{"formula": "CuPtCa", "sg": "Imma, No. 74", "case": "(013) face", "xc": "PBEsol", "work function Φ [eV]": 3.5}
{"formula": "Mg4AuIn2", "sg": "I4/mmm", "xc": "r²SCAN+rVV10", "shear modulus of elasticity [GPa]": 25, "Young's modulus of elasticity [GPa]": 65}